Simulation summary

Compound; Symmetry; Case; Method; Remark; Electron effective mass [m_e]
Mg2SnSiO6; R3; -; RPBE; -; 0.38
Na2TaNbO6; P4/m, no. 83; (001) biaxial strain, ε∥ = +3%, ε⊥ = 0; DFT-PBE; doubtful; 0.42
Hf2SiN4; I-42d, no. 122; -; DFT-PBE; -; 0.56
GeSi2O6; C222, no. 21; biaxially strained by -1.5% in the (001) plane; DFT-PBEsol; doubtful: the differences between the cells may be largely numerical noise or rounding; 0.54
ZnSc2GeO6; I4/m, no. 87; -; r2SCAN+rVV10; -; 1.62
TlLi3H8N4; I-4, no. 82; -; vdW-DF-C09; -; 1.26
V2Mo2O11; R-3m, no. 166; -; r2SCAN+D3(BJ)-ATM; -; 0.70
HfZrSi2O8; Immm, no. 71; -; DFT-PBEsol; -; 0.56